First-principles data

PBEsol gives Y9Al3S2O (space group P-3m1, trigonal) (remark: doubtful: the cell and its end members may not have kept one structure) a mixing energy relative to Y3AlO and Y3AlS in the Pm-3m structure of 6.790 meV/atom.